r2SCAN+rVV10 predicts that diethylzinc adsorbed on a full inhibitor layer of butanethiol (bound by BuSH → C4H9S* + ½ H2; 5.6 per nm²), less one molecule per cell, on bare TiN(100) (1.78 nm² cell) (remark: the reference layer relaxed to a lower form) has a minimum Zn(molecule)–H(inhibitor) distance of 2.72 Å, a Zn height of the precursor above the pristine layer's top heavy atom of 1.6 Å and a net molecular charge in the adsorbed state (Bader partitioning) of 0.00 e.